Calculated properties

hexagonal ZrSiC2 (space group P6_3mc, hexagonal), (0001) plane strained biaxially by +1%; PBEsol; lattice constant a: 3.319 Å; lattice constant c: 11.18 Å; density: 4.466 g/cm³; mean distance to the nearest neighbour: 1.977 Å; shortest distance from Si to its first shell of neighbours: 1.897 Å; longest distance from Si to its first shell of neighbours: 1.995 Å